formula & symmetry & case & functional & remark & result \\
\hline
In2Ga5P6Sb & R3m & on the lattice of In2Ga5As6Sb & r²SCAN & - & minimum optical phonon frequency ω_min at the Γ point (imaginary modes negative) 35.64 1/cm \\
YTi5Al4 & P4/mmm & - & PBEsol & - & minimum optical phonon frequency ω_min at the Γ point (imaginary modes negative) 64.40 1/cm \\
Rb2PtSe2 & Immm & lattice parameters set to Rb2PtS2 values & r²SCAN & - & static dielectric constant κ 8 \\
ordered TaGe0.25Sn0.75 & Cmmm & - & r²SCAN & - & minimum optical phonon frequency ω_min at the Γ point (imaginary modes negative) -58.66 1/cm \\
Co2PtNi & I4/mmm & -2% biaxial strain in the (100) plane & HSE06 & - & mean density of states in a window of roughly ±0.2 eV centred on E_F 0.456 states/eV per atom; spin polarization P close to the Fermi level -56.61 %; maximum site-projected spin moment 2.300 μ_B; E_strain 4.622 meV atom⁻¹; direction-averaged in-plane stress σ_ip (positive for tension) -2.800 GPa \\
Nb2MoAu & Fm-3m & - & PBEsol & - & mean density of states in a window of roughly ±0.2 eV centred on E_F 0.976 states/eV per atom; average Fermi velocity 3.343 10⁵ m/s \\
MnFe2Ga3 & Cmmm & - & PBEsol & without LO-TO splitting & maximum zone-center phonon frequency (no LO-TO splitting) 312 1/cm \\
ordered Ba0.5Ca0.5AuP & P-3m1 & lattice parameters set to BaCaAg2P2 values & r²SCAN & - & average nearest-neighbour interatomic distance 2.787 Å; average distance from the Au site to its 3 nearest neighbors 2.552 Å \\
WTaTiC3 & P-6 & - & HISS & - & compression modulus 321 GPa \\
Si2Ge3C & Imm2 & - & r²SCAN & - & longest Ge bond length in the first coordination shell 2.397 Å \\
InGaZnO4 & R3m & - & PBEsol & doubtful & static dielectric constant κ 12 \\
RbBeAs & P-6m2 & - & r²SCAN & - & a-axis lattice constant 3.899 Å; lattice parameter c 5.569 Å; calculated density 3.837 g/cc; average nearest-neighbour interatomic distance 2.694 Å \\